Crystal, System, Theory, Zero point energy (ZPE) [eV]
gaseous GaCl2(NSi2H6)⁺, "doublet, cation of: dichloro(disilylamido)gallium", ωB97X-D3(BJ), 1.599
gaseous SiH2(py)⁻, "doublet, anion of: dihydrido(pyridine)silicon", ωB97X-D3(BJ), 2.797